Computed values

| Crystal | Symmetry | System | Method | Result |
|---|---|---|---|---|
| monoclinic S5 Ta1 Te1 Zr2 | Cm | (001) in-plane biaxial strain of +0.5% | r2SCAN+D3(BJ) | unit cell dimension a 18.86 Å; b 3.606 Å; unit cell dimension c 6.197 Å; mass density 5.133 g/cm³; mean nearest-neighbour (NN) spacing 2.543 Å; shortest center-to-vertex distance in the Te coordination polyhedron 2.884 Å |
| Ag4SeF2 | P21/m | - | DFT (r2SCAN) | mass density 7.427 g/cm³; mean nearest-neighbour (NN) spacing 2.320 Å; unit cell dimension a 6.104 Å; b 5.726 Å; unit cell dimension c 7.566 Å; conventional unit-cell parameter β 112.0 deg |
| tetragonal Ge1 Sb2 Se4 | I-4m2 | - | DFT (r2SCAN) | computed band gap 0.00 eV |
| trigonal Ba2CN2H2 | P-3m1 | - | PET-OMat-S (machine-learned potential) | volume per atom 21.0 A^3/atom |